First-principles data

At the RPBE//r2SCAN+rVV10 level, the reaction O-Hf(MeCp)2(OMe)* + O3 → O-Hf(MeCp)(OMe)(MeCpO3)* (oxidant's insertion; following O-H* + Hf(MeCp)2Me(OMe) → O-Hf(MeCp)2(OMe)* + CH4; the grafted Hf is bonded to one O of the surface) on α-cristobalite SiO2(101) with 4.9 Q3 silanols (single Si-OH) per nm² (surface cell area 1.63 nm²) (remark: not checked against measurements; one determinant describes ozone poorly) shows a forward activation energy, maximum minimum-to-transition-state rise of 0.24 eV, a relative energy of the transition state (zero = separated reactants) of 0.02 eV and a barrier of the reverse reaction, largest rise from a local minimum to a saddle point of 0.36 eV.